Simulation summary

When GaAl4P4As in Cm is calculated with DFT (PBEsol), the calculated largest energy gap near the Fermi level is 1.353 eV and the calculated ε(lowest unoccupied) − ε(highest occupied) is 1.353 eV.